Calculated properties

Within r²SCAN+rVV10 shifted to the HSE06 gap, monoclinic Cs2Er2PaS6 [C2/m] is found to have an index of refraction at 589 nm for light polarized perpendicular to the ab-plane of 2.08, a RI at 589 nm (along a) of 2.44 and an index of refraction for b-polarized light (589 nm) of 2.45.
orthorhombic CmCoH4 [Cmcm] was studied in r²SCAN shifted to the HSE06 gap, where its RI at 589 nm (along a) equals 3.68, its index of refraction for b-polarized light (589 nm) equals 3.65 and its index of refraction along c at a wavelength of 589 nm equals 3.58.
Within r²SCAN+U+rVV10 shifted to the HSE06 gap, tetragonal Tl3MnBr5 [I4/mcm] is found to have a refractive index at 589 nm (E ⊥ c) of 2.29 and an index of refraction along c at a wavelength of 589 nm of 2.22.
monoclinic C12H16N6O6 [P21/c] was studied in r²SCAN+rVV10 shifted to the HSE06 gap, where its refractive index at 589 nm at 14° to the c axis equals 1.55, its index of refraction for b-polarized light (589 nm) equals 1.86 and its refractive index for 589 nm light polarised at an angle of 24° to the a-axis equals 2.20.
Within r²SCAN+rVV10 shifted to the HSE06 gap, rhombohedral Pm2GeCl2 [R-3m] is found to have a refractive index at 589 nm (E ⊥ c) of 1.56 and an index of refraction along c at a wavelength of 589 nm of 3.17.
Within r²SCAN shifted to the HSE06 gap, orthorhombic CaHf2WO8 [Cmmm] is found to have a RI at 589 nm (along a) of 2.21, an index of refraction for b-polarized light (589 nm) of 2.14 and an index of refraction along c at a wavelength of 589 nm of 2.23.
Within r²SCAN shifted to the HSE06 gap, α-Zn3(PO4)2 is found to have a refractive index at 589 nm at 28° to the c axis of 1.62, a refractive index for 589 nm light polarised at an angle of 43° to the a-axis of 1.63 and an index of refraction for b-polarized light (589 nm) of 1.64.
Within r²SCAN shifted to the HSE06 gap, monoclinic La2MnScS6 [P21/c] is found to have a RI at 589 nm (along a) of 2.84, an index of refraction at 589 nm for light polarized perpendicular to the ab-plane of 2.95 and an index of refraction for b-polarized light (589 nm) of 3.04.